DFT results

A Ga atom (bonded to 6 O at 1.92 to 2.22 Å) in amorphous InGaZnO4 (defect-free, quenched sample 6) was studied in r²SCAN (remark: such values missed their lab check; a learned potential made the glass), where its quadrupole coupling C_Q of ⁷¹Ga equals 12.1 MHz and its field-gradient asymmetry η equals 0.55.